Neutral Sb on the Ni site in CaNiSb2 (space group P4/nmm, #129) (32-atom cell) was studied in r2SCAN meta-GGA, where its mean radial shift ⟨Δr⟩ of the defect's first neighbours (negative if inward) equals 0.395 Å and its maximum host-atom displacement Δr_max equals 0.418 Å.